Simulation summary

Calculations on the reaction Ta(NMe2)5 → C10H29N5Ta* + H* (by C-H scission; Ta(NMe2)5 = pentakis(dimethylamido)tantalum) at a full inhibitor layer of acetic acid (bound by AcOH → C2H3O2* + ½ H2; 7.6 per nm²), less one molecule per cell, on bare Ru(0001) surface (supercell area of 1.57 nm²) with rev-vdW-DF2//r2SCAN+rVV10 (remark: not checked against measurements; a product has no bond to the surface, and might desorb) yield a reaction energy to the adsorbed products, relative to the separated reactants of 0.35 eV. Calculations on COOH(a) → CO$_{2}$(a) + H(a) on the Mo(110) facet with optB88-vdW//rev-vdW-DF2 (remark: not checked against measurements) yield a ΔE of reaction with adsorbates at infinite separation of -0.86 eV. Calculations on breakdown of CH$_{2}$CN already adsorbed on Al/Co-terminated CoAl(110) into CH$_{2}$* and CN* with r2SCAN+rVV10//rev-vdW-DF2 (remark: not checked against measurements; the slab's lower magnetic state isn't used) yield a ΔE of reaction with adsorbates at infinite separation of -0.21 eV. Calculations on the etch step HBr(g) → Br (on 2 Cu) + H (on 3 Cu) (HBr breaking its H-Br bond) on bare Cu(110) (1.08 nm² cell) with r2SCAN+rVV10 (remark: not checked against measurements) yield a reaction energy from the separated reactants to the product of -2.16 eV. With RPBE//rev-vdW-DF2, we obtain for the reaction SiH2I* → SiHI* + H* on Si-terminated MnP-type RhSi(011) (axes b < a < c) (remark: not checked against measurements) a ΔE of reaction with adsorbates at infinite separation of -0.09 eV. Calculations on the reaction Mo(CO)6 → Mo(CO)5* + CO at a full inhibitor layer of CF3COOH (bound by CF3COOH + OH* → C2O2F3* + H2O; 3.4 per nm²) on a-SiO$_{2}$ (4.1 OH/nm²) (supercell area of 1.45 nm²) with ωB97M-V//r2SCAN+rVV10 (remark: not checked against measurements; one patch of a glass that a learned potential made; the slab has a lower form) yield a reaction energy to the adsorbed products, relative to the separated reactants of 0.64 eV and an overall reaction energy, separated reactants to separated products of 0.81 eV. Calculations on the reaction O-H* + HfCp(NMe2)3 → O-Hf(C5H5)(NMe2)2* + HNMe2 (HfCp(NMe2)3 = (cyclopentadienyl)tris(dimethylamido)hafnium) at a full inhibitor layer of 1,3-dimethylimidazol-2-ylidene (bound by IMe + H* → C5H9N2*; 0.8 per nm²) on a-HfO$_{2}$ (6.7 OH/nm²) (supercell area of 1.19 nm²) with r2SCAN+rVV10 (remark: not checked against measurements; one patch of a glass that a learned potential made) yield a reaction energy to the adsorbed products, relative to the separated reactants of -2.61 eV and an overall reaction energy, separated reactants to separated products of -1.84 eV. With rev-vdW-DF2//r2SCAN+rVV10, we obtain for the reaction Ru(chd)(CO)3 → Ru(chd)(CO)2* + CO (Ru(chd)(CO)3 = tricarbonyl(1,3-cyclohexadiene)ruthenium) on TiN(111) with a full monolayer of O at the next-layer N lattice sites and 1/3 ML H bonded to O (supercell area of 0.93 nm²) (remark: not checked against measurements) a reaction energy to the adsorbed products, relative to the separated reactants of 0.45 eV, an overall reaction energy, separated reactants to separated products of 0.71 eV and a product desorption energy of 0.26 eV. With r2SCAN on r2SCAN+rVV10 geometries, we obtain for the reaction Si-C + NH3 → Si-NH2 + H-C of one molecule with one Si-C bond in amorphous SiBCN with 8 at.% H (Si$_{28}$B$_{24}$N$_{54}$C$_{8}$H$_{10}$ model) (at one 1.77 Å bond picked for a low transition state and for a low product, with the attacked Si bonded to 2 N and 1 C, and the leaving C to 1 B and 2 Si at angles of 110° and 117° to the bond) (remark: the same calculation in r2SCAN+rVV10 missed its lab check on reaction energies; the glass is a bond-switching model; other bonds change too; this glass's gap and easiest reactions may be those of defects; the attacked bond doesn't fully break) a reaction energy ΔE referenced to the isolated molecule and the bare glass, negative if favorable of -2.28 eV. Calculations on the reaction [C4H9O]* + Ru(tmm)(CO)3 → [C4H9O]Ru(tmm)(CO)2* + CO (Ru(tmm)(CO)3 = tricarbonyl(trimethylenemethane)ruthenium) at a full inhibitor layer of butanal (bound by butanal + H* → C4H9O*; 3.0 per nm²) on hydroxylated monoclinic ZrO2(-111), with 4.5 bridging OH per nm² (1.33 nm² cell) with ωB97M-V//r2SCAN+rVV10 (remark: not checked against measurements; the separated products may be too high) yield an overall reaction energy, separated reactants to separated products of 1.04 eV. Calculations on HCN* dissociation to CN* and H* on Mo/Si-terminated t-MoSi$_{2}$(110) with RPBE//rev-vdW-DF2 (remark: not checked against measurements) yield a ΔE of reaction with adsorbates at infinite separation of 0.99 eV. With RPBE//rev-vdW-DF2, we obtain for the reaction SiH$_{3}$Cl(a) → SiH$_{3}$(a) + Cl(a) on δ-Ni$_{2}$Si(100), Ni termination, b < a < c axis convention (remark: not checked against measurements) a ΔE of reaction with adsorbates at infinite separation of -0.43 eV. Calculations on the reaction PH2* + H* → PH* + H2(g) (elimination from an adsorbed fragment; the group's H leaves with the other site's H) at the two atoms of one dimer (Ge-PH2 and Ge-H) on otherwise H-covered Si(001)-2×1 (2.36 nm² cell) with HSE06-D3(BJ)//r2SCAN+rVV10 (remark: not checked against measurements; its electronic state is in doubt; the path's product lies well above the lowest) yield an energy of reaction to the separated products of 2.18 eV and an E$_{des}$ of the gaseous product of 0.05 eV. With rev-vdW-DF2, we obtain for the reaction COH* → OH* + C* on Rh(111) (remark: not checked against measurements) a ΔE of reaction with adsorbates at infinite separation of 0.53 eV. With rev-vdW-DF2, we obtain for the reaction Al(CH3CH(CH2)CH3)(dmap)* → Al(CH3CH(CH2)CH3)* + dmap* on Al/Ni-terminated NiAl(110) (dmap: 1-dimethylamino-2-propoxide) (remark: this method puts whole depositions too far uphill) a ΔE of reaction with adsorbates at infinite separation of 0.85 eV. Calculations on the etch step (*Si)2(*SiCl)Si• + COF2(g) → (*Si)2(*SiCl)SiF + COF(g) (the dangling bond taking F from COF2) on Cl-terminated Si(100)-(2×1) (one Cl per dimer atom) (in-plane cell area of 1.18 nm²) with HSE06-D3(BJ)//r2SCAN+rVV10 (remark: not checked against measurements) yield an overall reaction energy (isolated reactants to isolated products) of -0.28 eV, an adsorbed product complex energy with respect to the isolated reactants of -0.43 eV and a desorption energy of the gas-phase product of 0.15 eV. With optB88-vdW//rev-vdW-DF2, we obtain for AlHF(a) → AlF(a) + H(a) on the W(110) facet (remark: this method puts whole depositions too far uphill) a ΔE of reaction with adsorbates at infinite separation of -0.13 eV. With RPBE//rev-vdW-DF2, we obtain for breakdown of Rh(CH$_{2}$CHCH$_{2}$)(CO)$_{2}$ already adsorbed on Al/Rh-terminated RhAl(110) into Rh(CH$_{2}$CHCH$_{2}$)(CO)* and CO* (remark: this method puts whole depositions too far uphill) a ΔE of reaction with adsorbates at infinite separation of -0.52 eV. Calculations on breakdown of Ni(CH$_{2}$CHCH$_{2}$)$_{2}$ already adsorbed on nickel (111) into Ni(CH$_{2}$CHCH$_{2}$)* and CH$_{2}$CHCH$_{2}$* with r2SCAN+rVV10//rev-vdW-DF2 (remark: this method puts whole depositions too far uphill) yield a ΔE of reaction with adsorbates at infinite separation of -0.11 eV. With rev-vdW-DF2 on r2SCAN+rVV10 geometries, we obtain for the reaction Al-O + H2 → Al-H + H-O of one molecule with one Al-O bond in Al$_{2}$O$_{3}$ in non-crystalline form (local geometry of one bond selected for a low transition state: length 1.72 Å, Al–O–Al angles involving it 127° and 148°, 4 O nearest neighbours at the attacked Al, 3 Al at the leaving O) (remark: the same calculation in r2SCAN+rVV10 missed its lab check on reaction energies; a learned potential made the glass; other bonds change too; the search is unsure in glasses with a metal; the attacked bond doesn't fully break; includes a lasting rearrangement of the glass) a reaction energy ΔE referenced to the isolated molecule and the bare glass, negative if favorable of 1.00 eV. Calculations on CH$_{2}$CHCCH$_{2}$(a) → CH$_{2}$CHCCH(a) + H(a) on the Ir(211) facet with rev-vdW-DF2 (remark: not checked against measurements) yield a ΔE of reaction with adsorbates at infinite separation of -0.49 eV. With rev-vdW-DF2, we obtain for the reaction SiI3OC(CH3)(CHC(CH3)(O))* → acac* + SiI3* on Co/Si-terminated CoSi(100) (acac: acetylacetonate) (remark: not checked against measurements; a lower, chelated state may have been missed) a ΔE of reaction with adsorbates at infinite separation of -1.21 eV. Calculations on the reaction Si-C + HCl → Si-Cl + H-C of one molecule with one Si-C bond in hydrogenated amorphous SiCN with 39 atomic percent hydrogen (simulated as Si$_{36}$N$_{22}$C$_{28}$H$_{54}$) (attack at the Si of one SiN2C2 unit, 1.92 Å bond picked for low saddle-point energy, leaving C attached to 1 H and 3 Si at 93°, 102° and 146° to this bond) with rev-vdW-DF2 on r2SCAN+rVV10 geometries (remark: the same calculation in r2SCAN+rVV10 missed its lab check on reaction energies; the glass is a bond-switching model) yield a reaction energy ΔE referenced to the isolated molecule and the bare glass, negative if favorable of -0.88 eV.